Simulation summary

Ge3Si3N8 (space group P-6), neutral O interstitial, 28-atom cell, from the pure elements / PBE+D3(BJ) (remark: doubtful: it includes the strain energy of another functional's geometry) / defect formation energy 1.2 eV
Cd3S2Se (space group C2/m) / optB88-vdW / E_f -0.7 eV per atom
Ti-Cu-Al compound TiCuAl4 (space group Cmmm), neutral antisite Al on the Cu sublattice (Al_Cu), 24-site supercell, all Δμ = 0 relative to the elemental phases / r2SCAN / defect formation energy 0.8 eV
YCBr, N substituting for C in a sheet, 25% N / PBE+SOC (remark: doubtful) / electron work function 4.4 eV
cadmium zinc sulfide CdZn5S6 (space group P3m1), neutral Zn vacancy (V_Zn) (site 1 of 5), 36-site supercell / PBEsol / mean outward relaxation of the nearest neighbours around the defect -0.055 angstrom / maximum host-atom displacement 0.095 angstrom
platinum palladium silicide PtPdSi2 (space group P21/m), (010)-oriented surface, 3.6 Å thick / PBE / mean nearest-neighbour distance 2.432 angstrom / slab thickness between the outermost nuclei 2.619 angstrom / closest atom–atom distance 2.420 angstrom
Co4AlSiO8 (space group I-4m2), Zn substituting for Co, 1 in 8 / PBE / lattice constant a 5.823 angstrom / unit-cell parameter c 8.213 angstrom / ⟨dNN⟩ (dopant site, 6-fold coordination) 2.104 angstrom / ΔV_atom/V_atom 0.453 %
aluminum gallium arsenide AlGaAs2 (space group Cm), (010)-oriented surface, 17.9 Å thick / rVV10 / EA 4.0 eV